Computed values

[LAK with a full core hole on r2SCAN geometries] amorphous In-Ga-Zn-O (In:Ga:Zn = 4:2:3), O atom (neighbours Zn at 2.05 Å (which has 4 O), In at 2.14 Å (5 O), In at 2.17 Å (6 O), In at 2.27 Å (5 O); 2.54 Å from the defect) at an O vacancy (charge 0; the missing O was bonded to 3 In and 1 Zn; nearest metals In at 1.7 Å, In at 2.1 Å, Zn at 2.4 Å, In at 2.7 Å and Zn at 3.1 Å), 1 eV broadening, energy scale calibrated to ZnO's measured peak (remark: such values missed their lab check; a learned potential made the glass; it may ionize in a larger cell): onset of the O K-edge absorption (where the cross-section reaches 0.25 Mb) = 531.25 eV, centroid of the O K-edge absorption (over 528 to 548 eV) = 538.27 eV, peak energy of the O K-edge absorption (1st of 3 peaks) = 533.3 eV, peak energy of the O K-edge absorption (2nd of 3 peaks) = 539.1 eV, peak energy of the O K-edge absorption (3rd of 3 peaks) = 541.9 eV
[r2SCAN with a full core hole] amorphous In-Ga-Zn-O (In:Ga:Zn = 1:3:2), O atom (of a hydroxyl; neighbours Zn at 1.94 Å (which has 4 O), Zn at 1.98 Å (4 O), Zn at 2.16 Å (4 O); H at 0.998 Å; 1.0 Å from the defect) at interstitial H (charge +1; as a hydroxyl; nearest metals Zn at 2.2 Å, Zn at 2.4 Å, Ga at 2.4 Å, Zn at 2.5 Å and Zn at 2.5 Å), 1 eV broadening, energy scale calibrated to ZnO's measured peak (remark: such values missed their lab check; a learned potential made the glass): onset of the O K-edge absorption (where the cross-section reaches 0.25 Mb) = 533.88 eV, centroid of the O K-edge absorption (over 528 to 548 eV) = 539.90 eV, peak energy of the O K-edge absorption (1st of 3 peaks) = 535.6 eV, peak energy of the O K-edge absorption (2nd of 3 peaks) = 538.5 eV, peak energy of the O K-edge absorption (3rd of 3 peaks) = 540.7 eV
[r2SCAN with half a core hole] InGaZnO4 in the amorphous state, O atom (neighbours Ga at 1.87 Å (which has 4 O), Zn at 1.93 Å (4 O), In at 2.08 Å (5 O); 2.76 Å from the defect) at an O vacancy (charge +2; the missing O was bonded to 2 In and 1 Zn; nearest metals Zn at 2.0 Å, In at 2.1 Å, In at 2.3 Å, Zn at 2.7 Å and Zn at 3.1 Å), 1 eV broadening, energy scale calibrated to ZnO's measured peak (remark: such values missed their lab check; a learned potential made the glass): onset of the O K-edge absorption (where the cross-section reaches 0.25 Mb) = 531.93 eV, centroid of the O K-edge absorption (over 528 to 548 eV) = 538.74 eV, peak energy of the O K-edge absorption (1st of 2 peaks) = 536.9 eV, peak energy of the O K-edge absorption (2nd of 2 peaks) = 545.4 eV
[LAK with a full core hole on r2SCAN geometries] non-crystalline In-Ga oxide of metal composition In:Ga = 3:1, O atom (of those within 4 Å) whose 1s level changes most at an O vacancy (charge +2) (remark: such values missed their lab check; a learned potential made the glass; some sites include a lasting rearrangement of the glass): onset of the O K-edge absorption (where the cross-section reaches 0.25 Mb, with 1 eV broadening, calibrated to ZnO's measured peak, mean over the 4 sites where it's bonded to 4 In) = 531.09 eV, centroid of the O K-edge absorption (over 528 to 548 eV, with 1 eV broadening, calibrated to ZnO's measured peak, mean over 16 sites) = 538.33 eV, centroid of the O K-edge absorption (over 528 to 548 eV, with 1 eV broadening, calibrated to ZnO's measured peak, lowest of 16 sites) = 537.69 eV, centroid of the O K-edge absorption (over 528 to 548 eV, with 1 eV broadening, calibrated to ZnO's measured peak, highest of 16 sites) = 538.74 eV, scatter (1σ) of the centroid of the O K-edge absorption (over 16 sites) = 0.23 eV, centroid of the O K-edge absorption (over 528 to 548 eV, with 1 eV broadening, calibrated to ZnO's measured peak, mean over the 5 sites where it's bonded to 2 In and 1 Ga) = 538.32 eV
[LAK with a full core hole on r2SCAN geometries] amorphous In-Zn oxide (In:Zn = 1:1), O atom (neighbours Zn at 1.99 Å (which has 3 O), In at 2.08 Å (5 O), In at 2.11 Å (5 O), Zn at 2.42 Å (4 O); 2.39 Å from the defect) at an O vacancy (charge 0; the missing O was bonded to 1 In and 3 Zn; nearest metals Zn at 1.5 Å, Zn at 1.7 Å, Zn at 1.7 Å, Zn at 2.7 Å and In at 3.0 Å), 1 eV broadening, energy scale calibrated to ZnO's measured peak (remark: such values missed their lab check; a learned potential made the glass; it may ionize in a larger cell; includes a lasting rearrangement of the glass): onset of the O K-edge absorption (where the cross-section reaches 0.25 Mb) = 531.03 eV, centroid of the O K-edge absorption (over 528 to 548 eV) = 538.21 eV, peak energy of the O K-edge absorption (1st of 2 peaks) = 533.4 eV, peak energy of the O K-edge absorption (2nd of 2 peaks) = 542.0 eV
[r2SCAN with half a core hole] amorphous In-Ga-Zn-O (In:Ga:Zn = 1:3:6), O atom (neighbours Ga at 1.88 Å (which has 4 O), Zn at 1.98 Å (4 O), Zn at 2.10 Å (4 O), In at 2.25 Å (5 O)), defect-free, quenched sample 2, 1 eV broadening, energy scale calibrated to ZnO's measured peak (remark: such values missed their lab check; a learned potential made the glass): onset of the O K-edge absorption (where the cross-section reaches 0.25 Mb) = 532.28 eV, centroid of the O K-edge absorption (over 528 to 548 eV) = 538.70 eV, peak energy of the O K-edge absorption (1st of 3 peaks) = 534.0 eV, peak energy of the O K-edge absorption (2nd of 3 peaks) = 537.4 eV, peak energy of the O K-edge absorption (3rd of 3 peaks) = 542.2 eV
[r2SCAN with half a core hole] non-crystalline In-Ga oxide of metal composition In:Ga = 1:1, O atom (neighbours Ga at 1.84 Å (which has 4 O), In at 2.08 Å (6 O), In at 2.23 Å (7 O), In at 2.37 Å (6 O)), defect-free, quenched sample 4, 1 eV broadening, energy scale calibrated to ZnO's measured peak (remark: such values missed their lab check; a learned potential made the glass): onset of the O K-edge absorption (where the cross-section reaches 0.25 Mb) = 531.85 eV, centroid of the O K-edge absorption (over 528 to 548 eV) = 538.86 eV, peak energy of the O K-edge absorption (1st of 2 peaks) = 534.7 eV, peak energy of the O K-edge absorption (2nd of 2 peaks) = 537.5 eV
[r2SCAN with a full core hole] amorphous In-Ga-Zn oxide (In:Ga:Zn = 4:1:1), O atom (neighbours Ga at 1.96 Å (which has 4 O), In at 2.11 Å (5 O), In at 2.16 Å (5 O), In at 2.65 Å (6 O); 1.96 Å from the defect) at an O vacancy (charge +2; the missing O was bonded to 3 In and 1 Ga; nearest metals In at 2.2 Å, In at 2.3 Å, In at 2.4 Å, Ga at 2.4 Å and In at 3.1 Å), 1 eV broadening, energy scale calibrated to ZnO's measured peak (remark: such values missed their lab check; a learned potential made the glass): onset of the O K-edge absorption (where the cross-section reaches 0.25 Mb) = 531.73 eV, centroid of the O K-edge absorption (over 528 to 548 eV) = 538.45 eV, peak energy of the O K-edge absorption (1st of 3 peaks) = 533.7 eV, peak energy of the O K-edge absorption (2nd of 3 peaks) = 539.9 eV, peak energy of the O K-edge absorption (3rd of 3 peaks) = 545.4 eV
[LAK with a full core hole on r2SCAN geometries] Ga2O3 in the amorphous state, O atom (of a hydroxyl; neighbours Ga at 1.95 Å (which has 5 O), Ga at 1.96 Å (5 O); H at 0.975 Å; 0.98 Å from the defect) at interstitial H (charge +1; as a hydroxyl; nearest metals Ga at 2.3 Å, Ga at 2.4 Å, Ga at 2.5 Å, Ga at 2.7 Å and Ga at 3.1 Å), 1 eV broadening, energy scale calibrated to ZnO's measured peak (remark: such values missed their lab check; a learned potential made the glass): onset of the O K-edge absorption (where the cross-section reaches 0.25 Mb) = 534.25 eV, centroid of the O K-edge absorption (over 528 to 548 eV) = 539.77 eV, peak energy of the O K-edge absorption (1st of 2 peaks) = 536.1 eV, peak energy of the O K-edge absorption (2nd of 2 peaks) = 539.2 eV
[r2SCAN with a full core hole] amorphous In-Ga-Zn-O (In:Ga:Zn = 1:2:1), O atom (of a hydroxyl; neighbours In at 2.12 Å (which has 6 O), In at 2.31 Å (6 O); H at 0.967 Å; 0.97 Å from the defect) at interstitial H (charge +1; as a hydroxyl; nearest metals In at 2.7 Å, Ga at 2.9 Å, In at 2.9 Å, Ga at 3.2 Å and Ga at 3.3 Å), 1 eV broadening, energy scale calibrated to ZnO's measured peak (remark: such values missed their lab check; a learned potential made the glass; includes a lasting rearrangement of the glass): onset of the O K-edge absorption (where the cross-section reaches 0.25 Mb) = 533.11 eV, centroid of the O K-edge absorption (over 528 to 548 eV) = 539.05 eV, peak energy of the O K-edge absorption (1st of 2 peaks) = 534.7 eV, peak energy of the O K-edge absorption (2nd of 2 peaks) = 541.2 eV
[LAK with a full core hole on r2SCAN geometries] amorphous In-Ga-Zn-O (In:Ga:Zn = 3:1:1), O atom (neighbours Ga at 1.83 Å (which has 4 O), Zn at 1.86 Å (4 O), In at 2.04 Å (5 O); 3.11 Å from the defect) at an O vacancy (charge 0; the missing O was bonded to 1 In and 3 Zn; nearest metals In at 1.2 Å, Zn at 2.0 Å, Zn at 2.4 Å, Zn at 2.8 Å and Zn at 3.3 Å), 1 eV broadening, energy scale calibrated to ZnO's measured peak (remark: such values missed their lab check; a learned potential made the glass): onset of the O K-edge absorption (where the cross-section reaches 0.25 Mb) = 532.29 eV, centroid of the O K-edge absorption (over 528 to 548 eV) = 538.64 eV, peak energy of the O K-edge absorption (the only peak) = 536.2 eV
[r2SCAN with half a core hole] amorphous In-Zn oxide (In:Zn = 1:3), O atom (neighbours Zn at 1.97 Å (which has 4 O), Zn at 2.00 Å (4 O), Zn at 2.05 Å (4 O), Zn at 2.16 Å (4 O); 1.97 Å from the defect) at an O vacancy (charge +2; the missing O was bonded to 2 In and 2 Zn; nearest metals Zn at 1.8 Å, Zn at 2.4 Å, In at 2.6 Å, Zn at 2.6 Å and In at 2.7 Å), 1 eV broadening, energy scale calibrated to ZnO's measured peak (remark: such values missed their lab check; a learned potential made the glass): onset of the O K-edge absorption (where the cross-section reaches 0.25 Mb) = 531.22 eV, centroid of the O K-edge absorption (over 528 to 548 eV) = 538.54 eV, peak energy of the O K-edge absorption (1st of 4 peaks) = 533.8 eV, peak energy of the O K-edge absorption (2nd of 4 peaks) = 535.9 eV, peak energy of the O K-edge absorption (3rd of 4 peaks) = 542.1 eV, peak energy of the O K-edge absorption (4th of 4 peaks) = 546.2 eV
[r2SCAN with half a core hole] amorphous In-Ga-Zn-O (In:Ga:Zn = 2:1:2), O atom (of a hydroxyl; neighbours In at 2.21 Å (which has 6 O), In at 2.32 Å (6 O), In at 2.34 Å (5 O); H at 0.993 Å; 0.99 Å from the defect) at interstitial H (charge +1; as a hydroxyl; nearest metals In at 2.5 Å, Ga at 2.7 Å, In at 2.7 Å, In at 2.9 Å and Ga at 2.9 Å), 1 eV broadening, energy scale calibrated to ZnO's measured peak (remark: such values missed their lab check; a learned potential made the glass): onset of the O K-edge absorption (where the cross-section reaches 0.25 Mb) = 533.18 eV, centroid of the O K-edge absorption (over 528 to 548 eV) = 539.68 eV, peak energy of the O K-edge absorption (1st of 2 peaks) = 534.7 eV, peak energy of the O K-edge absorption (2nd of 2 peaks) = 540.2 eV
[r2SCAN with a full core hole] amorphous In-Ga-Zn-O (In:Ga:Zn = 1:1:2), O atom (neighbours Ga at 1.83 Å (which has 4 O), Zn at 2.16 Å (5 O), Zn at 2.18 Å (5 O), In at 2.19 Å (5 O); 3.35 Å from the defect) at an O vacancy (charge +2; the missing O was bonded to 2 In and 2 Zn; nearest metals Zn at 1.7 Å, In at 2.6 Å, Ga at 3.0 Å, Zn at 3.1 Å and Zn at 3.2 Å), 1 eV broadening, energy scale calibrated to ZnO's measured peak (remark: such values missed their lab check; a learned potential made the glass; includes a lasting rearrangement of the glass): onset of the O K-edge absorption (where the cross-section reaches 0.25 Mb) = 531.78 eV, centroid of the O K-edge absorption (over 528 to 548 eV) = 538.32 eV, peak energy of the O K-edge absorption (1st of 3 peaks) = 534.8 eV, peak energy of the O K-edge absorption (2nd of 3 peaks) = 542.7 eV, peak energy of the O K-edge absorption (3rd of 3 peaks) = 544.9 eV
[LAK with a full core hole on r2SCAN geometries] amorphous In-Ga-Zn-O (In:Ga:Zn = 3:1:2), O atom (neighbours Zn at 1.88 Å (which has 4 O), Zn at 1.91 Å (4 O), In at 2.14 Å (6 O)), defect-free, quenched sample 2, 1 eV broadening, energy scale calibrated to ZnO's measured peak (remark: such values missed their lab check; a learned potential made the glass): onset of the O K-edge absorption (where the cross-section reaches 0.25 Mb) = 531.47 eV, centroid of the O K-edge absorption (over 528 to 548 eV) = 538.43 eV, peak energy of the O K-edge absorption (1st of 3 peaks) = 534.1 eV, peak energy of the O K-edge absorption (2nd of 3 peaks) = 540.5 eV, peak energy of the O K-edge absorption (3rd of 3 peaks) = 546.1 eV
[LAK with a full core hole on r2SCAN geometries] amorphous In-Ga-Zn-O (In:Ga:Zn = 10:1:1), O atom (neighbours Zn at 2.04 Å (which has 5 O), In at 2.08 Å (5 O), In at 2.09 Å (6 O)), defect-free, quenched sample 3, rearranged to a lower form, 1 eV broadening, energy scale calibrated to ZnO's measured peak (remark: such values missed their lab check; a learned potential made the glass): onset of the O K-edge absorption (where the cross-section reaches 0.25 Mb) = 530.89 eV, centroid of the O K-edge absorption (over 528 to 548 eV) = 538.24 eV, peak energy of the O K-edge absorption (1st of 2 peaks) = 532.5 eV, peak energy of the O K-edge absorption (2nd of 2 peaks) = 536.2 eV
[LAK with a full core hole on r2SCAN geometries] amorphous In2O3, O atom (neighbours In at 2.06 Å (which has 5 O), In at 2.07 Å (6 O), In at 2.12 Å (6 O)), defect-free, quenched sample 4, 1 eV broadening, energy scale calibrated to ZnO's measured peak (remark: such values missed their lab check; a learned potential made the glass): onset of the O K-edge absorption (where the cross-section reaches 0.25 Mb) = 531.33 eV, centroid of the O K-edge absorption (over 528 to 548 eV) = 538.11 eV, peak energy of the O K-edge absorption (1st of 2 peaks) = 533.5 eV, peak energy of the O K-edge absorption (2nd of 2 peaks) = 538.1 eV
[r2SCAN with a full core hole] amorphous In-Ga-Zn-O (In:Ga:Zn = 2:1:1), O atom (neighbours Ga at 1.84 Å (which has 4 O), Zn at 2.19 Å (4 O), In at 2.26 Å (5 O), In at 2.35 Å (5 O); 2.91 Å from the defect) at an O vacancy (charge 0; the missing O was bonded to 2 In, 1 Ga and 1 Zn; nearest metals Ga at 1.7 Å, In at 2.0 Å, In at 2.2 Å, Zn at 2.2 Å and Zn at 3.1 Å), 1 eV broadening, energy scale calibrated to ZnO's measured peak (remark: such values missed their lab check; a learned potential made the glass; it may ionize in a larger cell): onset of the O K-edge absorption (where the cross-section reaches 0.25 Mb) = 531.48 eV, centroid of the O K-edge absorption (over 528 to 548 eV) = 538.25 eV, peak energy of the O K-edge absorption (1st of 2 peaks) = 533.8 eV, peak energy of the O K-edge absorption (2nd of 2 peaks) = 539.3 eV
[r2SCAN with a full core hole] amorphous In-Ga-Zn-O (In:Ga:Zn = 1:1:4), hydroxyl's O at interstitial H (charge +1) (remark: such values missed their lab check; a learned potential made the glass; some sites include a lasting rearrangement of the glass): onset of the O K-edge absorption (where the cross-section reaches 0.25 Mb, with 1 eV broadening, calibrated to ZnO's measured peak, mean over the 3 sites where it's bonded to 3 Zn) = 533.70 eV, centroid of the O K-edge absorption (over 528 to 548 eV, with 1 eV broadening, calibrated to ZnO's measured peak, mean over 15 sites) = 539.48 eV, centroid of the O K-edge absorption (over 528 to 548 eV, with 1 eV broadening, calibrated to ZnO's measured peak, lowest of 15 sites) = 539.23 eV, centroid of the O K-edge absorption (over 528 to 548 eV, with 1 eV broadening, calibrated to ZnO's measured peak, highest of 15 sites) = 539.84 eV, scatter (1σ) of the centroid of the O K-edge absorption (over 15 sites) = 0.19 eV, centroid of the O K-edge absorption (over 528 to 548 eV, with 1 eV broadening, calibrated to ZnO's measured peak, mean over the 3 sites where it's bonded to 1 Ga and 2 Zn) = 539.64 eV
[r2SCAN with half a core hole] amorphous In-Ga-Zn-O (In:Ga:Zn = 5:1:3), O atom (neighbours Zn at 1.89 Å (which has 4 O), Zn at 1.98 Å (4 O), In at 2.08 Å (6 O), In at 2.32 Å (6 O)), defect-free, quenched sample 3, 1 eV broadening, energy scale calibrated to ZnO's measured peak (remark: such values missed their lab check; a learned potential made the glass): onset of the O K-edge absorption (where the cross-section reaches 0.25 Mb) = 531.62 eV, centroid of the O K-edge absorption (over 528 to 548 eV) = 538.99 eV, peak energy of the O K-edge absorption (1st of 4 peaks) = 533.6 eV, peak energy of the O K-edge absorption (2nd of 4 peaks) = 535.9 eV, peak energy of the O K-edge absorption (3rd of 4 peaks) = 537.4 eV, peak energy of the O K-edge absorption (4th of 4 peaks) = 539.7 eV